r2SCAN+D4 gives La₅GaSe₄ in I4/m (remark: doubtful: it includes the strain energy of another functional's geometry) an enthalpy of formation of -1.98 eV/atom.
r2SCAN meta-GGA gives a neutral Ta vacancy in TaNbC in P3m1 (27-atom cell, from the pure elements) a defect formation energy of 5.08 eV.
HSE06 hybrid DFT predicts that Sc₄TiAs₅ in I4/m (remark: doubtful: it includes the strain energy of another functional's geometry) has an enthalpy of formation of -1.46 eV/atom.
GGA-PBEsol predicts that a (111) thin film of TaRh₃ (thickness ≈ 11 Å) has a theoretical E_gap of 0.00 eV.